Calculated properties

a vacancy of Hf in free-standing monolayer 1T-HfS2 by r2SCAN+rVV10 (remark: the same atoms are lower as another defect; such values missed their lab check) -> trap level E$_{t}$ − E$_{v}$ (2+/0) -0.11 eV, trap depth E$_{c}$ − E$_{t}$ (2+/0) 1.73 eV, position of the +2/0 defect transition level relative to E$_{vac}$ -6.82 eV
theta-Al$_{2}$O$_{3}$, interstitial H complexed with interstitial H, ground-state configuration in each charge state by r2SCAN meta-GGA (remark: the pair may not be bound; not checked against measurements) -> trap level E$_{t}$ − E$_{v}$ (2+/0) 2.54 eV, pressure coefficient of the energy separation from the VBM up to the (+2/0) level 2 meV/GPa, pressure coefficient of the depth of the (+2/0) charge transition level below the conduction band edge 43 meV/GPa
alpha-quartz SiO$_{2}$ (P3$_{2}$21, trigonal), interstitial Ag, M$_{tot}$ = 0 μ_B at q = +1, M$_{tot}$ = 1 μ_B at q = 0 by r2SCAN meta-GGA (remark: one charge is never the lowest (negative U); this method missed its lab check) -> trap level E$_{t}$ − E$_{v}$ (+/0) 5.18 eV, trap depth E$_{c}$ − E$_{t}$ (+/0) 1.43 eV
Se-site Sn in free-standing 1T-PtSe$_{2}$ single layer by r2SCAN+rVV10 + SOC (remark: an unsure charge correction; such values missed their lab check) -> trap level E$_{t}$ − E$_{v}$ (2+/+) -0.79 eV, trap depth E$_{c}$ − E$_{t}$ (2+/+) 2.18 eV, position of the +2/+1 defect transition level relative to E$_{vac}$ -6.54 eV, trap level E$_{t}$ − E$_{v}$ (−/2−) 1.79 eV, trap depth E$_{c}$ − E$_{t}$ (−/2−) -0.39 eV, position of the -1/-2 defect transition level relative to E$_{vac}$ -3.96 eV
GaN, interstitial Ti, M$_{tot}$ = 1 μ_B at q = +3, M$_{tot}$ = 2 μ_B at q = +2 by r2SCAN meta-GGA (remark: this method missed its lab check) -> trap level E$_{t}$ − E$_{v}$ (3+/2+) 1.38 eV, trap depth E$_{c}$ − E$_{t}$ (3+/2+) 0.98 eV
an extra Ru atom in organosilicate glass (SiCOH) with CH2 as a quarter of its bridges, mean over cells' lowest sites by PBEsol on r2SCAN geometries (remark: not checked against measurements; the glass is a bond-switching model) -> trap level E$_{t}$ − E$_{v}$ (2+/+) 0.23 eV
baddeleyite-type HfO$_{2}$, interstitial Hf, M$_{tot}$ = 0 μ_B at q = +4, M$_{tot}$ = 1 μ_B at q = +3 by HISS (remark: an unsure charge correction; this method missed its lab check) -> trap level E$_{t}$ − E$_{v}$ (4+/3+) 3.85 eV, trap depth E$_{c}$ − E$_{t}$ (4+/3+) 2.73 eV
tetragonal PbTiO$_{3}$ (P4mm, tetragonal), Sn on the Pb site by HSE06 hybrid DFT (remark: the host's gap is unsure) -> trap level E$_{t}$ − E$_{v}$ (2+/0) 1.01 eV, trap depth E$_{c}$ − E$_{t}$ (2+/0) 2.13 eV